- IrRu2 in P-6m2, no. 187: r2SCAN mean atomic volume 13.7 Å3/atom
- Ga3CuMg3Ge2 in P-62m, no. 189: MACE-MPA-0 (machine-learned potential) mean atomic volume 18.0 Å3/atom
- NiMoNbTa in F-43m, no. 216: WC mean atomic volume 15.4 Å3/atom
- Ta3Mo in Immm, no. 71, at 8 GPa: rVV10 mean atomic volume 17.4 Å3/atom
- Bi2PbCd in I-42d, no. 122: HSE06 mean atomic volume 39.7 Å3/atom
- GaAlIn2P2Sb2 in Cm, no. 8, -0.8% biaxial strain in the (010) plane: HSE06 mean atomic volume 26.8 Å3/atom
- BaCoAsO6 in P312: PBEsol mean atomic volume 13.3 Å3/atom
- ScTiW4 in F-43m: SevenNet-0 (machine-learned potential) mean atomic volume 18.1 Å3/atom